Simulation summary

HSE gives Rh substituting for Co in MnCoGe (P63/mmc) (1 in 12) a density of electronic states g(E) within roughly 0.4 eV on either side of the Fermi level of 0.252 states/eV per atom, a degree of spin polarisation around EF of -4.31 %, a total spin magnetic moment of the cell of 53.49 μ_B and a largest local spin magnetic moment μ_spin of 3.809 μ_B.

DFT-LDA gives the (001) face of CdGa2SnO6 (C2/c) (5.5 Å thick film) an ionisation energy of 6.36 eV.

GGA-PBEsol predicts that YRhPdZn (F-43m) (remark: without LO-TO splitting) has a highest optical phonon frequency at Γ of 194 cm^-1.

r²SCAN gives La4Ti2Zn2Bi3AsO4 (Fmm2) a volume of 21.6 Å3/atom.